| Formula | Symmetry | Case | Functional | Defect's donor level, below the conduction-band bottom [eV] | Defect's acceptor level, above the valence-band top [eV] | Defect's deepest level, from the nearer band edge [eV] |
|---|---|---|---|---|---|---|
| MgRb2Cl4 | I4/mmm | interstitial H atom | r²SCAN, against HSE06's band edges | 2.37 | 3.87 | 2.37 |